Calculated properties

the reaction SiH3CH3* → CH3* + SiH3* on Ni-terminated δ-Ni2Si(100) (axes b < a < c) precovered with 2.9 CH2CHCH2 per nm² (1.05 nm² cell) was studied in rev-vdW-DF2 (remark: this method missed its lab check on clean surfaces' barriers; the layer rearranges into a higher form than its reference, and a lower one may exist; the barrier may be too high, as the path starts above the reactants' lowest state; an earlier saddle may be higher), where its activation barrier from the adsorbed reactant equals 1.26 eV and its reverse activation barrier from the separately adsorbed products equals 0.89 eV.